Calculated properties

- a free-standing (110) film of 6 cation layers cut from rutile (P42/mnm) TiO2, 2×1 cell, bare, doped with 2 In for Ti and 1 O vacancy per 38 Å² cell, dopants in the outermost cation layer: one-shot HSE06 on r²SCAN+rVV10 orbitals and geometries (remark: not checked against measurements) solution energy (taking up bixbyite In2O3 and giving off rutile TiO2) 0.871 eV per In
- free-standing α-Al2O3(0001) slab (corundum, R-3c) with 7 cation layers, 1 substitutional In on Al sites per 78 Å² cell, cation layer 2, no adsorbates, 2×2 in-plane supercell, hkl relative to a 4.8 Å × 4.8 Å × 13.0 Å cell: one-shot HSE06 on r²SCAN+rVV10 orbitals and geometries (remark: not checked against measurements) solution energy (taking up bixbyite In2O3 and giving off corundum) 1.278 eV per In
- a free-standing (10-10) film of 6 cation layers cut from wurtzite (P63mc) GaN, 2×1 cell, bare, doped with 1 In for Ga per 33 Å² cell, dopants in the second cation layer: PBEsol on r²SCAN+rVV10 geometries (remark: not checked against measurements) solution energy (taking up wurtzite InN and giving off wurtzite GaN) 0.244 eV per In, change on doping in the vacuum-level step (face near the dopants minus far face) -0.16 eV